Simulation summary

With r²SCAN, we obtain for the ordered Zr0.5Ti0.5N(10-14) surface (R-3m, no. 166) a surface energy of 1.6 J m-2.
With r²SCAN, we obtain for the neutral Ni vacancy in TaNiGa (F-43m, no. 216) a change in total supercell magnetisation on introducing a vacancy of 0.00 Bohr magnetons.
Calculations on the ThSi3N(0001) surface (P-3m1, no. 164) with r²SCAN yield a surface energy of 1.2 J m-2.
With r2SCAN+rVV10, we obtain for RbZr2OTe2 (P4/mmm, no. 123) a magnetic moment per atom of 0.0 Bohr magnetons per atom.